Calculated properties

native cobalt oxide, modelled as wurtzite CoO(0001) with 5.7 bridging OH/nm², inhibitor layer of aniline (bound by aniline + OH* → C6H6N* + H2O), lateral cell area 1.40 nm², 0.7 molecules per square nanometre by r2SCAN+rVV10 → mean length of the N-Co bonds to the surface 1.99 Å, mean length of the C-Co bonds to the surface 2.21 Å, mean Bader charge of a molecule's largest adsorbed fragment -0.63 e, change in the cell's dipole moment from the uninhibited surface (positive if its positive end points outward) 0.07 e Å